Computed values

tetragonal Lu1 Pt2 Sb2 Y1 (P-4m2, no. 115)
functional: optB88-vdW
remark: doubtful: it includes the strain energy of another functional's geometry
energy of mixing from YPtSb and LuPtSb in the F-43m structure: 1.670 meV/atom